First-principles data

A recoil event initiated on the hafnium sublattice of HfO2 (baddeleyite-type monoclinic phase, a < b < c, β = 99°, 7 O neighbours, 192 atoms at 0 K, PKA launched ≈3° from [010], at 38° to the closest bond vector, impact parameter 1.3 Å to the O atom 1.6 Å along the path, one run with a 42.8 eV PKA) was studied in PBEsol on r2SCAN geometries (remark: not checked against measurements), where its excess potential energy ΔE_pot over the pristine lattice at the trajectory's highest-energy snapshot equals 27.76 eV.
Within ωB97M-V/SMD//B3LYP-D4, the Si-Br cleavage reaction between the HF2⁻ anion and halogen-etched silicon in aqueous media (cluster model: Si(SiH3)3-Br) (1 extra explicit H2O, 1 M etchant, associative mechanism) (remark: this method missed its lab check; the change with temperature is unreliable; rough, as its top isn't a saddle; with so few waters the barrier may be far off) is found to have an effective activation Gibbs energy at 80 °C (maximum rise above the lowest preceding minimum, reactants included) of 38.1 kJ mol⁻¹ and a log10 of the Eyring rate constant per bond (s⁻¹) at 80 °C and 1 M etchant of 7.2.
Within DFT (r2SCAN), an extra Ga atom in amorphous Ru80P20 (relaxed from the largest voids, mean over sites) (remark: a learned potential made the glass) is found to have a Bader charge of Ga at its equilibrium site of 0.56 e, a V_B(Ga), relaxed site of 10.5 Å3, a magnetic moment of Ga at rest (not at a saddle point) of 0 μB and a distance from Ga to its nearest neighbor at rest of 2.41 Å.
Within DFT (r2SCAN), Be on Ga's site next to a vacancy of Ga in wurtzite GaN (P63mc) (net spin 2 μB at charge -2 and 1 μB at charge -3) (remark: the pair isn't bound at some charges; such values missed their lab check) is found to have a Franck–Condon energy E_FC in final charge state -2, from the ground-state geometry of initial charge state -3 of 0.35 eV, a Huang–Rhys factor in charge state -2, starting from the geometry of charge state -3 of 7.7, an effective vibrational quantum ħΩ at charge -2 along the generalized coordinate Q between charge states -2 and -3 of 33 meV, a Franck–Condon energy E_FC in final charge state -3, from the ground-state geometry of initial charge state -2 of 0.47 eV, a Huang–Rhys factor in charge state -3, starting from the geometry of charge state -2 of 9.9 and an effective vibrational quantum ħΩ at charge -3 along the generalized coordinate Q between charge states -2 and -3 of 39 meV.
Within LAK on r2SCAN geometries, an In atom (bonded to 6 O; 3.83 Å from the defect) at interstitial H (charge -1; as a hydroxyl; nearest metals In at 2.7 Å, In at 2.8 Å, In at 2.9 Å, In at 3.2 Å and In at 3.7 Å) in In2O3 in the amorphous state (remark: such values missed their lab check, which had only other elements; a learned potential made the glass; metals trap two of the electrons, and in HSE06 such forms are almost never as stable as charge +1; the sign means little, as η is near 1) is found to have a C_Q(¹¹⁵In) of 238 MHz.
a freestanding ZrO2 membrane with (-111) faces and 6 cation layers, derived from the monoclinic P21/c polymorph (2×1 cell, bare, 2 Y on Zr sites and 1 O vacancy per 89 Å² cell, dopants in the outermost cation layer) was studied in PBEsol on r2SCAN+rVV10 geometries (remark: not checked against measurements), where its dopant formation energy with bixbyite Y2O3 as source and monoclinic ZrO2 as sink equals -0.367 eV per Y and its ΔE_vac(doped) − ΔE_vac(undoped) with ΔE_vac taken as dopant-side face minus far face equals -0.47 eV.
As_O in alpha-Ga2O3 (orientationally averaged, +5 charge state, As displaced on relaxation into an interstitial–vacancy-like pair, without phonon–carrier scattering) was studied in PBEsol (partly with r2SCAN force constants) + T-matrix and Boltzmann transport (remark: the same calculation in r2SCAN missed its lab check on dopants that give free carriers; the defect's scattering is probably a little low; rough, as it's largely extrapolated to long waves), where its lattice thermal conductivity (LTC) with 1 × 10^21 defects/cm^3 at room temperature equals 3.32 W/m·K.
Within harmonic transition-state theory on r2SCAN+rVV10//rev-vdW-DF2, the surface reaction Hf(NH2)Br4_ads → HfBr4_ads + NH2_ads at the Hf/N-terminated (100) surface of HfN (remark: the same calculation in rev-vdW-DF2 missed its lab check on barriers) is found to have a base-10 logarithm of the forward reaction rate constant in s⁻¹ at 200 °C of 0.7, a base-10 logarithm of the forward reaction rate constant in s⁻¹ at 300 °C of 2.8, a base-10 logarithm of the forward reaction rate constant in s⁻¹ at 400 °C of 4.3 and a log10 of the backward rate constant in site⁻¹ s⁻¹ at 300 °C and unit coverages of 3.8.